SevenNet-0 (machine-learned potential) gives C₄Si₂Ta₃Ti₃ (space group P3m1) a lowest optical phonon frequency at Γ (imaginary shown as negative) of 48.66 cm^-1.